Simulation summary

We ran HSE06 on Ti₂ZnGe (space group I4/mmm, #139) and found that its enthalpy of formation is -0.44 eV/atom.

We ran LDA on CaLaSe₂ (space group P4/mmm, #123) and found that its Debye temperature from elastic constants is 298.3 K.

We ran LDA on Ga₄NAs₂Sb (space group I4̄, #82) and found that its lowest zone-center optical phonon frequency (negative if imaginary) is 76.89 cm^-1.

We ran LDA on RbFeSe₂ (space group C2/c, #15) and found that its net magnetic moment μ is 0.00 Bohr magnetons per atom.